Computed values

## alpha-Al2O3, calcium–hafnium complex (CaAl–HfAl), charge -1, spin 1/2, about C3 symmetry, nucleus: O with 3 Al at 1.83 to 1.97 Å and 1 Hf at 2.06 Å, 2.06 Å from the atom with the most spin, mean of 3 alike
HSE results
¹⁷O principal hyperfine coupling constant (smallest in magnitude): -4.39 MHz
intermediate-magnitude principal value of the ¹⁷O hyperfine tensor: 4.41 MHz
largest-magnitude principal value of the ¹⁷O hyperfine tensor: 4.58 MHz
core contribution to the ¹⁷O Fermi contact term: 1.36 MHz

## HfO2 (space group Pca21, no. 29), yttrium at the hafnium position (YHf), charge +1, spin 1, about C1 symmetry, nucleus: O with 2 Hf at 2.02 to 2.12 Å and 1 Y at 2.41 Å, 2.33 Å from the atom with the most spin
HSE results
remark: a lower, rearranged state exists; the defect's images may have set the spin's place; the electron may be partly the host's own
¹⁷O principal hyperfine coupling constant (smallest in magnitude): 7.79 MHz
intermediate-magnitude principal value of the ¹⁷O hyperfine tensor: 9.14 MHz
largest-magnitude principal value of the ¹⁷O hyperfine tensor: -81.1 MHz
core contribution to the ¹⁷O Fermi contact term: 25.9 MHz

## HfZrO4 (space group Pc), Ga on Hf's site next to a vacancy of O, polar orthorhombic phase, Hf and Zr in alternate (001) planes, charge +2, spin 1/2, on the O site with 2 Hf and 1 Zr at a mean 2.11 Å, about C1 symmetry, nucleus: O with 2 Hf at 2.01 to 2.21 Å and 1 Zr at 2.15 Å, 2.7 Å from the atom with the most spin
HSE results
¹⁷O principal hyperfine coupling constant (smallest in magnitude): 0.67 MHz
intermediate-magnitude principal value of the ¹⁷O hyperfine tensor: 0.77 MHz
largest-magnitude principal value of the ¹⁷O hyperfine tensor: -19.3 MHz
core contribution to the ¹⁷O Fermi contact term: 5.45 MHz

## baddeleyite (ZrO2), niobium–vacancy complex (NbZr–VO), charge -2, spin 1/2, on the O site with 4 Zr at a mean 2.21 Å, about C1 symmetry, nucleus: O with 2 Zr at 1.99 to 2.08 Å and 1 Nb at 2.32 Å, 2.32 Å from the atom with the most spin
HSE results
¹⁷O principal hyperfine coupling constant (smallest in magnitude): -8.34 MHz
intermediate-magnitude principal value of the ¹⁷O hyperfine tensor: -8.63 MHz
largest-magnitude principal value of the ¹⁷O hyperfine tensor: -11.9 MHz
core contribution to the ¹⁷O Fermi contact term: 0.42 MHz

## beta-Ga2O3 (space group C2/m), C on O's site next to a vacancy of O, charge -1, spin 1/2, on the O site with 3 Ga at a mean 1.91 Å and the O site with 4 Ga at a mean 2.01 Å, about Cs symmetry, nucleus: O with 3 Ga at 1.84 to 1.94 Å, 3.27 Å from the atom with the most spin, mean of 2 alike
HSE results
remark: this charge is never the stable one
¹⁷O principal hyperfine coupling constant (smallest in magnitude): -9.70 MHz
intermediate-magnitude principal value of the ¹⁷O hyperfine tensor: -9.80 MHz
largest-magnitude principal value of the ¹⁷O hyperfine tensor: -15.8 MHz
core contribution to the ¹⁷O Fermi contact term: 1.34 MHz